DFT results

| Compound | Space group | Case | Method | Average DOS within approximately ±0.4 eV of the Fermi level [states/eV per atom] |
|---|---|---|---|---|
| L12 NbZn$_3$ | - | $\mathrm{Al_{Zn}}$ center, 1 in every 24 substituted | PBE | 0.326 |
| ZrTiSe$_2$Te$_2$ | Pm | - | PBE+D3(BJ) | 0.372 |